Simulation summary

Task: estimate the r2SCAN meta-GGA result for an antimony atom occupying a bismuth lattice site (site 2 of 2) in barium bismuth telluride Ba₈Bi₅Te in I4̄, no. 82 (substituted fraction x = 1/10).
Answer: lattice constant a 10.64 Å, lattice constant c 10.64 Å, mean distance from the doped site to its 8 nearest neighbours 3.655 Å and change in volume per atom -0.360 %

Q: What does PBEsol+DMFT give for the (0001) facet of IrCo₂Al₄ intermetallic in R3̄m, no. 166 (t_film = 6.5 Å)?
A: The largest lasting moment of a d shell in the paramagnet is 0.157 μB, the largest instantaneous moment of a d shell is 1.346 μB and the mass enhancement of the quasiparticles is 1.205.

Q: What does r²SCAN+rVV10 give for Pd substituting for Rh in Ca2Rh3P in R-3m (1 in 12)?
A: The substitution energy is -0.18 eV.

Task: estimate the HSE06 hybrid DFT result for the (110) facet of TiCsSeS₂ in P1̄, no. 2 (t_film = 13.7 Å).
Answer: ionization potential 4.46 eV